According to r²SCAN, HfS₂ (P3̄m1) has a formation energy of -1.80 eV/atom.
According to r²SCAN, Al₂CdPt₃ (P6/mmm) has a formation energy of -0.78 eV/atom.
According to PBE, Ta₂NiS₅ (Cmcm) has a formation energy of -0.95 eV/atom.
At the r²SCAN level, TaRu2Zn (Fm-3m) shows a formation energy of -0.40 eV/atom.
At the r2SCAN+rVV10 level, CuZnSn3P5 (P1) shows a formation energy of -0.17 eV/atom.
At the r2SCAN+rVV10 level, K2TeBr2Cl4 (I4/m) shows a formation energy of -1.40 eV/atom.
According to PBE, HfMoSi (F-43m) has a formation energy of 0.37 eV/atom.
At the r2SCAN+rVV10 level, Hg₂NaKF₆ (R3) shows a formation energy of -2.16 eV/atom.
According to optB86b-vdW, KAgBr2 (R-3m) has a formation energy of -1.03 eV/atom.
According to r2SCAN+rVV10, Cr₃BiSe₆ (C2/m) has a formation energy of -0.70 eV/atom.
At the r²SCAN level, LiPd2B (R3m) shows a formation energy of -0.16 eV/atom.
According to r2SCAN+rVV10, PtK₂As₂ (Cmcm) has a formation energy of -0.60 eV/atom.
At the PBEsol level, NaTe₂O₆ (C2/m) shows a formation energy of -1.15 eV/atom.
According to r²SCAN, GaMg₂CaN₃ (R3m) has a formation energy of -0.85 eV/atom.
According to r2SCAN+rVV10, KZnBH₄Cl₂ (P2₁/m) has a formation energy of -0.79 eV/atom.
At the r2SCAN+rVV10 level, AlSc₃O (Cmcm) shows a formation energy of -1.55 eV/atom.
According to HSE06+D3, GaAlTe4 (Cm) has a formation energy of -0.30 eV/atom.
At the r2SCAN+rVV10 level, RbI₂O₅F (Pc) shows a formation energy of -0.91 eV/atom.
According to r²SCAN, Zr₂MgSc (P4mm) has a formation energy of 0.01 eV/atom.
According to r2SCAN+rVV10, UCaO₄ (R3̄m) has a formation energy of -3.52 eV/atom. In the lab, it shows a formation enthalpy of -2002.3 kJ/mol, or -3.4587 eV/atom (298.15 K, solution calorimetry).
At the r2SCAN+rVV10 level, Ge₂SbTe₂I₃ (R3m) shows a formation energy of -0.21 eV/atom.
According to r²SCAN, La2O2Te (P-3m1) has a formation energy of -3.20 eV/atom.
At the r²SCAN level, Ni₂La₃Ge₂As (R3̄m) shows a formation energy of -1.00 eV/atom.
At the r²SCAN level, NbTi₂N₃ (Immm) shows a formation energy of -1.67 eV/atom.